B3AlN3As (space group Cm, #8) was studied in MACE-MPA-0 (machine-learned potential), where its volume per atom equals 9.1 Å^3/atom.
AlGa4ScN6 (space group P3m1, #156) was studied in r2SCAN meta-GGA, where its formation energy from the elements equals -0.96 eV atom⁻¹.
Within r2SCAN meta-GGA, CdNiSnSe4 (space group I-4) (on the lattice of CdZnSnSe4) (remark: doubtful: the run may have ended in a false, metastable or unconverged electronic or spin state) is found to have a density of states within about 0.2 eV of the Fermi energy of 0.562 states/eV per atom and a spin polarisation of the electronic states near the Fermi level of -99.94 %.
Within PET-OMAD-S (machine-learned potential), CrB-type PdZr is found to have a B_0 of 135 GPa.
Within DFT-LDA, Ag2BaSiS2Te2 (space group C2, #5) is found to have a formation energy from the elements of -0.71 eV atom⁻¹.
Within SevenNet-0 (machine-learned potential), InAg5 (space group P-62m, #189) (remark: without LO-TO splitting) is found to have a highest phonon wavenumber at q = 0 (without LO–TO splitting) of 143 cm^-1.
Al4CuPdLa2 (space group Amm2, #38) was studied in N12, where its density of states within about 0.2 eV of the Fermi energy equals 0.469 states/eV per atom.
Within HSE06+D3(BJ), AlBiO3 (space group R-3, #148) (at the lattice parameters of BiGaO3) is found to have a calculated band-gap energy of 4.14 eV.